First-principles data

| Compound | Space group | System | Functional | Result | experiment |
|---|---|---|---|---|---|
| chalcopyrite copper aluminum ditelluride | - | - | r2SCAN+rVV10 | density 5.31 g/cm³; energy above competing phases -32 meV/atom; cohesive energy 3.62 eV/atom | density 5.5 g/cm³ (chalcopyrite) |
| RbVMo2O8 | P-3m1 | - | r2SCAN+U | density 3.60 g/cm³; energy above competing phases 1 meV/atom | - |
| BaPd<sub>2</sub>In | Pmmn | - | r²SCAN | density 7.45 g/cm³; energy above competing phases -15 meV/atom; cohesive energy 3.86 eV/atom; states at Fermi level 0.34 per eV per atom | - |
| orthorhombic bismuth tungstate | Pca2<sub>1</sub> | - | r2SCAN+rVV10 | density 9.59 g/cm³; energy above competing phases -51 meV/atom; cohesive energy 5.30 eV/atom | density 9.5 g/cm³ |
| YSb<sub>24</sub>As<sub>7</sub>S<sub>48</sub> | Cm | non-spin-polarized | r2SCAN+D4 | density 4.32 g/cm³ | - |
| LiHf<sub>4</sub>N<sub>5</sub> | Immm | - | r²SCAN | density 11.57 g/cm³; cohesive energy 6.93 eV/atom; states at Fermi level 0.163 per eV per atom | - |
| CaHf<sub>7</sub>O<sub>15</sub> | P1 | - | r²SCAN | density 9.46 g/cm³; energy above competing phases 58 meV/atom; cohesive energy 7.59 eV/atom | - |
| Mg3HgS4 | P-43m | - | r2SCAN+rVV10 | density 3.59 g/cm³; energy above competing phases 57 meV/atom; cohesive energy 3.59 eV/atom | - |